Computed values

RbBrCl2 (R-3m, No. 166); DFT-LDA; θ_D^el 175.6 K
Y2CuGa (P4/mmm, No. 123); DFT (PBEsol); θ_D^el 298.2 K
CaPbTe2 (R-3m, No. 166); r2SCAN meta-GGA; θ_D^el 204.3 K
Cs3Au2I (Immm, No. 71); DFT (PBEsol); θ_D^el 83.39 K
Ba2Au (P-3m1, No. 164); HSE06 hybrid DFT; θ_D^el 93.61 K
Co4GaAl3 (Pmmm, No. 47); DFT (PBEsol); θ_D^el 590.0 K
Cs2KNaOAt2 (Immm, No. 71); DFT (PBEsol); θ_D^el 93.71 K
In3GaAs2Sb2 (Cm); PET-OMat-S+D3(BJ) (machine-learned potential); θ_D^el 219.9 K
La2NiGa (R3m, No. 160); DFT (PBEsol); θ_D^el 216.1 K
Sr3SeO6 (R-3, No. 148); DFT (PBEsol); θ_D^el 361.2 K
ScFeB2O6 (R-3, No. 148); DFT (PBEsol) (remark: not the ground state); θ_D^el 736.9 K
YLaSi2 (Pmc2_1, No. 26); DFT (PBEsol); θ_D^el 375.7 K